First-principles data

When the (Y(Zr)–Y(Zr)) defect complex in HfZrO4 in Pc, monoclinic (polar orthorhombic phase, Hf and Zr in alternate (001) planes, charge -1, spin 1/2, about C1 symmetry, nucleus: Zr with 7 O at 1.98 to 2.27 Å, 3.09 Å from the atom with the most spin) is calculated with DD-PBE0 on HSE06 geometries (remark: this charge is never the stable one; the isotropic part is numerically unsure by about 3 MHz; the isotropic part lacks core polarization), the isotropic ⁹¹Zr HFCC is 2.45 MHz. When the polar Pca2₁ phase of Hf0.25Zr0.75O2 with 6.25 cat.% Gd and compensating vacancies on 1.56% of O sites (zero pressure, single Zr23Hf7Gd2O63 SQS realization, uniform (no nucleation or domain walls) switching via Pbcm with through-plane O displacement past the cations) is calculated with HSE06 on r2SCAN+rVV10 geometries (remark: 4f levels left out), the computed band gap (at the transition state) is 4.85 eV. When a surface Zr atom (bonded to 7 O and H; 1.2 Å below the adsorbate-free surface's top heavy atom) beside intact adsorbed SiH2(NHtBu)2 on hydroxylated monoclinic ZrO2(-111), with 4.5 bridging OH per nm² (coverage 0.75 per nm²) is calculated with r2SCAN on r2SCAN+rVV10 geometries (remark: a bond of the surface opens), the ground-state partial charge on Zr from Bader analysis is 2.67 e and the Bader charge on Zr in the core-hole state, including the charge of the hole is 2.69 e. When CH3O-covered Si/Ti-terminated Ti5Si3(0001) (slab area 1.44 × 10⁻¹⁴ cm² per cell) is calculated with rev-vdW-DF2 (remark: not checked against measurements; the program warned about an electronic state), the coverage-dependent average formation energy per adsorbate, θ = 0.7 nm⁻², relative to CH4, H2O and H2 in the gas phase is -1.49 eV, the coverage-dependent average formation energy per adsorbate, θ = 2.8 nm⁻², relative to CH4, H2O and H2 in the gas phase is -1.14 eV, the coverage-dependent average formation energy per adsorbate, θ = 3.5 nm⁻², relative to CH4, H2O and H2 in the gas phase is -0.96 eV, the coverage-dependent average formation energy per adsorbate, θ = 4.2 nm⁻², relative to CH4, H2O and H2 in the gas phase is -0.84 eV and the coverage-dependent average formation energy per adsorbate, θ = 5.6 nm⁻², relative to CH4, H2O and H2 in the gas phase is -0.66 eV. We ran r2SCAN-D4/SMD//B3LYP-D4 on F⁻ attack on a Sn(OH)F2-OSn(OH)3 cluster representing SnO2 with Sn–O bond rupture in aqueous medium (3 additional explicit water molecules, 1 M etchant, alternative to the lowest pathway found, incoming group binds to the metal first) (remark: this method missed its lab check; the metal has fewer neighbors than in many solids, so may react far more easily than its film; the metal may hold too few waters; ωB97M-V's barriers on metals are below measured ones; forms with a further bridge, which can be much lower, were left out) and found that its Gibbs free energy barrier at 25 °C (largest rise from the reactants or any preceding minimum) is 71.0 kJ mol⁻¹. When the aqueous cleavage of the Sn-O bond of Sn(CH3)(OH)2-OSn(OH)2CH3 (a cluster model of a tin-oxo resist) by HF with H3O⁺ (3 more waters included explicitly, 1 mol dm⁻³ etchant with its components already associated, metal first takes up the new ligand) is calculated with r2SCAN-D4/SMD//B3LYP-D4 (remark: this method missed its lab check; includes the metal's uptake of water; the metal may hold too few waters; forms with a further bridge, which can be much lower, were left out), the reactant-complex free energy at 25 °C, referenced to the free reactants is -65.6 kJ mol⁻¹, the free energy at 25 °C of the intermediate with the bond unbroken and a new non-aqua ligand on the metal centre, relative to the isolated reactants is -97.1 kJ mol⁻¹, the ΔG_TS2 (Sn-O breaking + H transfer, T = 25 °C, relative to the free reactants) is -65.4 kJ mol⁻¹ and the ΔG_PC relative to isolated reactants (T = 25 °C) is -84.2 kJ mol⁻¹. We ran ωB97M-V//ωB97X-D3(BJ) on the gas-phase ligand exchange InH(CH3)2 + SiH4 → InH2(CH3) + SiH3CH3 and found that its Eckart transmission coefficient for the highest-energy transition state at 100 °C is 1.1, its Eckart transmission coefficient for the highest-energy transition state at 200 °C is 1.1, its Eckart transmission coefficient for the highest-energy transition state at 300 °C is 1.1 and its Eckart transmission coefficient for the highest-energy transition state at 400 °C is 1. When the (H(i)–Sn(Ga)) defect complex in monoclinic Ga2O3 (charge 0, on the Ga site with 6 O at 1.94 to 2.07 Å, atom: Ga with 1 H at 1.70 Å and 4 O at 1.88 to 1.90 Å, 1.7 Å from the defect) is calculated with r2SCAN ΔSCF (remark: such values missed their lab check, which had only other elements), the Ga 2p BE shift referenced to the same crystallographic site in the pristine host is -0.52 eV, the Ga 2p core-level shift with respect to the site-averaged pristine bulk value is -0.48 eV, the initial-state contribution to the Ga 2p core-level shift relative to the same site in the perfect crystal is -0.37 eV and the screening contribution to the Ga 2p binding-energy shift with respect to the corresponding site in the pristine crystal is -0.15 eV. When the elementary step N2H4* → NH2NH* + H* on Rh(111) precovered with 1.9 cyclopentadienyl groups per nm² (slab area 1.57 × 10⁻¹⁴ cm² per cell) is calculated with RPBE//rev-vdW-DF2 (remark: any barrier to entering the layer is left out), the energy of the activated complex relative to the reactant in the gas phase is 0.66 eV. We ran harmonic transition-state theory on optB88-vdW//rev-vdW-DF2 on the reaction Mo((CH3)3CN)2(N(CH3)2)2* → Mo((CH3)3CN)(N(CH3)2)2* + (CH3)3CN* on Mo(321) precovered with 16.2 B per nm² (1.67 nm² cell) (remark: the same calculation in rev-vdW-DF2 missed its lab check on clean surfaces' barriers; the barrier may be far too high, as the path may not begin at the reactant's lowest pose; the surface itself rearranges; only an estimate, as no saddle converged; may be too fast, as any rise to the separated fragments isn't counted) and found that its log10 of the reactive sticking coefficient at 300 °C is 0.0. We ran r2SCAN with half a core hole on an O atom (neighbours Zn at 1.94 Å (which has 4 O), Zn at 2.03 Å (4 O), Zn at 2.11 Å (4 O), In at 2.13 Å (6 O); 3.46 Å from the defect) at an O vacancy (charge +2; the missing O was bonded to 2 In and 2 Zn; nearest metals Zn at 2.1 Å, In at 2.2 Å, In at 2.3 Å, Zn at 2.5 Å and Ga at 2.7 Å) in amorphous InGaZnO4 quenched at 3 K/ps (smeared by 1 eV, energy axis anchored to the peak position measured for ZnO) (remark: not checked against measurements; a learned potential made the glass; includes a lasting rearrangement of the glass) and found that its O K-edge XANES peak height (absolute cross section, peak 1 of 4) is 1.19 Mb, its maximum cross-section σ_max of O K-edge absorption peak 2 of 4 is 1.00 Mb, its O K-edge NEXAFS cross section at the 3rd of 4 maxima is 0.49 Mb and its O K-edge XAS intensity at the top of peak 4 of 4 (as a cross section) is 0.49 Mb. We ran GGA-PBEsol on an α-In2Se3-type Ga2SeTe2 monolayer ordered Se-Ga-Te-Ga-Te upward (a polar AbBaC stacking with its lattice relaxed independently, compared with the polar form whose tetrahedral metal is at the bottom) (remark: not checked against measurements; rough, as the gap is nearly or fully closed; the gap closes away from the polar form, so it's sensitive to the k-mesh) and found that its energy relative to the polar form is 3.91 meV per 5-atom cell. When B on Si's site next to interstitial K in α-quartz SiO2 in P3221 (in its lowest form at each charge) is calculated with HSE06 (remark: depends on the cell's size; it may have changed its form; not checked against measurements), the ΔE^f (q = 0, hydrostatic, ΔV/V_0 = +1.5%) is -79 meV and the formation enthalpy change of the defect in charge state 0 with -2% equibiaxial strain in the (001) plane is 244 meV. We ran r2SCAN+rVV10 on the clean (10-10) surface of GaN following HBr adsorption to a coverage of 2.0 molecules/nm² (periodic surface cell, 0.99 nm² in area) and found that its avg. Bader partial charge, added H on 1 N is 0.40 e and its ⟨d(H–N)⟩ for added H bonded to 1 N is 1.024 angstrom. When C bound to the V vacancy in VSi2 in P6_222, hexagonal (4 Si and 1 V around the carbon atom) is calculated with r²SCAN (remark: not checked against measurements), the interstitial C–vacancy binding energy without zero-point correction (positive = attractive) is 0.91 eV and the interstitial C–vacancy binding energy including zero-point energy (positive = attractive) is 0.90 eV. When 1L AgAlP2S6 (CuInP2S6 prototype) (P up, relaxed from a polar starting geometry) is calculated with HSE06 on r2SCAN+rVV10 geometries (remark: not checked against measurements; it has no polar well), the step in the planar-averaged electrostatic potential, upper vacuum minus lower is 0.002 V. When the (Sn(Si)–Pt(Si)) defect complex in diamond cubic Si in Fd-3m, cubic (spin-1/2 center with charge +1, near-Cs symmetry) is calculated with HSE06, the N↑ − N↓ summed over all Pt atoms is 0.18 electrons, the N↑ − N↓ summed over all Si atoms is 0.81 electrons and the N↑ − N↓ summed over all Sn atoms is 0.01 electrons. We ran rev-vdW-DF2 on gaseous Dy(hfac)3(C4H6N2)2 (C4H6N2 has SMILES Cn1ccnc1) (corresponding to the crystal of space group C2/c with a primitive cell of 2 formula units, using an ordered model of the disorder) and found that its permanent dipole moment is 3.23 D, its lowest normal-mode frequency (harmonic) is 11 cm-1, its average Dy-O bond distance is 2.340 angstrom and its average Dy-N bond distance is 2.481 angstrom. We ran r²SCAN on interstitial Pd in α-quartz GeO2 in P3121 (remark: the spin is unsure; a lower state may be missing) and found that its number of unpaired electrons (q = +3) is 1, its number of unpaired electrons (q = +1) is 1, its number of unpaired electrons (q = 0) is 0.0, its number of unpaired electrons (q = -1) is 1, its number of unpaired electrons (q = -2) is 0.0 and its m_loc(Pd), q = +3, PAW-sphere projection is 0.69 μ_B. We ran r²SCAN on a Zn atom (with a share of the trapped electrons; neighbours O at 1.96 and 2.06 Å; H at 2.23 Å; nearest metal Ga at 2.41 Å; 1.56 Å from the defect) at an O vacancy holding one H (charge -1; as H on metal; the missing O was bonded to 2 Ga and 1 Zn; nearest metals Zn at 1.6 Å, Ga at 1.7 Å, Ga at 1.9 Å, Ga at 3.2 Å and Ga at 3.2 Å) in amorphous In-Ga-Zn oxide (In:Ga:Zn = 1:4:1) (remark: not checked against measurements; a learned potential made the glass; metals trap two of the electrons, and in HSE06 such forms are almost never as stable as charge +1; without the cell's charged background, about 0.2 eV higher per unit of positive charge; with the core hole its sign may differ) and found that its initial-state zinc 1s core-electron binding energy minus its mean value in the film without defects is 0.97 eV and its initial-state Zn 1s core-level binding energy shift relative to the same atom in the defect-free structure is 0.72 eV. We ran r²SCAN on S bound to the Si vacancy in CoSi in P2_13, cubic (7 Co and 6 Si around the sulfur atom) and found that its closest S-Co contact is 2.23 angstrom, its closest S-Si contact is 2.78 angstrom and its S offset from the closest perfect-lattice Si position (a vacancy) is 0.05 angstrom. We ran optB88-vdW//rev-vdW-DF2 on the surface reaction Si2Cl6(ads) → 2 SiCl3(ads) on Ni/Si-terminated NiSi(111) with 6.9 CO per nm² coadsorbed (slab area 1.16 × 10⁻¹⁴ cm² per cell) (remark: the same calculation in rev-vdW-DF2 missed its lab check on clean surfaces' barriers; the surface itself rearranges; only an estimate, as no saddle converged) and found that its activation energy from the adsorbed reactant is 2.53 eV and its energy of the activated complex relative to the reactant in the gas phase is 1.72 eV. When an In atom (bonded to 5 O; 3.59 Å from the defect) at an O vacancy (charge +2; the missing O was bonded to 4 In; nearest metals In at 2.1 Å, In at 2.4 Å, In at 2.4 Å, In at 2.7 Å and In at 3.6 Å) in a-InGaZnO (In:Ga:Zn = 10:1:1) is calculated with r²SCAN (remark: not checked against measurements; a learned potential made the glass; without the cell's charged background, about 0.2 eV higher per unit of positive charge; with the core hole its sign may differ), the initial-state indium 1s core-electron binding energy minus its mean value in the film without defects is 0.19 eV and the initial-state In 1s core-level binding energy shift relative to the same atom in the defect-free structure is 0.28 eV. We ran HSE06 on Ga on Al's site next to Mg on Al's site in α-Al2O3 in R-3c (charge +1, spin 1, about C1 symmetry, nucleus: O with 4 Al at 1.88 to 2.05 Å, 7.2 Å from the atom with the most spin) and found that its a_iso(¹⁷O) is -11.5 MHz, its anisotropic ¹⁷O hyperfine coupling constant b (A∥ = a + 2b) is -15.4 MHz, its Voronoi spin population of the atom is 0.180 electrons, its PAW-sphere s spin population of the atom is 0.004 electrons and its atomic p spin population ρ_p (PAW sphere) is 0.158 electrons. We ran r²SCAN on La(Si) in MoSi2 in I4/mmm, tetragonal (remark: not checked against measurements; may not be converged with the cell's size) and found that its La impurity formation energy, referenced to bulk La and bulk Si is 4.89 eV. We ran r2SCAN on HSE06 geometries on Sc(La) in hexagonal La2O3 in P-3m1, trigonal (charge -1, spin 1/2, about Cs symmetry, nucleus: La with 7 O at 2.33 to 2.77 Å, 6.73 Å from the atom with the most spin, mean of 2 alike) (remark: hardly checked against measurements for such a metal; the cell is far too small for this state; the orbital term is left out, and may be large; the isotropic part lacks core polarization) and found that its isotropic hyperfine constant a_iso of ¹³⁹La is 12.7 MHz and its axial component T of the ¹³⁹La A-tensor (A∥ = a_iso + 2T) is -0.29 MHz. When the reaction SiH2Cl* → SiH2* + Cl* (decomposition of an adsorbed fragment; the group's Cl moves to a surface Si atom that is three or more bonds from its site, and its Si atom bonds to a surface Si atom that is two bonds from its site) at the two atoms of one dimer (Ge-SiH2Cl and Ge-Cl) on (001)-(2×1) surface of Si, clean away from the reaction site (slab model with a 2.36 nm² lateral cell) is calculated with r2SCAN+rVV10 (remark: this method missed its lab check on barriers; a state with two lone dangling bonds may have a lower, spin-polarized form; the reference surface relaxed to a lower form), the activation energy E_a is 0.54 eV and the reverse activation energy is 1.18 eV. We ran optB86b-vdW on r2SCAN geometries on In interstitial migration in IrO2 in P4_2/mnm, tetragonal (remark: not checked against measurements; a structure wasn't relaxed in its final electronic state; too small to resolve in some methods) and found that its activation energy for migration in the [001] direction is 0.01 eV and its migration barrier in all three dimensions is 1.28 eV. We ran LAK on r2SCAN geometries on an In atom (bonded to 6 O at 2.08 to 2.58 Å) in indium zinc oxide (amorphous, 5 In per 1 Zn) (defect-free, melt-quenched sample 7) (remark: such values missed their lab check, which had only other elements; a learned potential made the glass) and found that its quadrupole coupling constant C_Q of ¹¹⁵In is -252 MHz. We ran r2SCAN+rVV10 on rescaled rev-vdW-DF2 geometries on outdiffusion of fluorine at the PtSi(011) surface with Si termination (lattice parameters b < a < c, adsorbed F at 10.1 atoms/nm² (8 per cell), the weakest-bound one taken from its lowest-energy site up to 2.37 Å deep to its lowest-energy surface site, others left on the surface) (remark: not checked against measurements; the layer reconstructs the surface, and other reconstructions may be lower; metastable, as a structure with a displaced host atom lies lower; a lower minimum on the inner side makes the barrier from there higher; the saddle leads to a state with a displaced host atom; the saddle leads to a state with another adatom moved; not the effective barrier, as the route passes a lower minimum that would trap the atom) and found that its saddle-point energy relative to the initial site, ZPE not included is 0.23 eV. We ran r2SCAN on PBEsol geometries on amorphous-phase Ti60N15O25 (prepared by the melt-quenching technique) (remark: a learned potential made the glass) and found that its approximate Ti share of the PDOS at E_F is 95 %, its approximate N share of the PDOS at E_F is 2 % and its approximate O share of the PDOS at E_F is 3 %. We ran HSE06 on interstitial H near the interface of Al2O3 on 4H-SiC(0001) (3.8 Å into the amorphous Al2O3 from interface 2, the C face, (000-1), of 4H-SiC against Al2O3, bonded to 2 O at charge +1, bonded to 1 O at charge -1) (remark: one site in one model) and found that its total spin magnetisation in charge state +1 is 0.00 μ_B, its shortest bond distance from the H atom, to a neighbouring O, charge state +1 is 1.062 angstrom and its IAO charge of the H atom, charge state +1 is 0.38 e.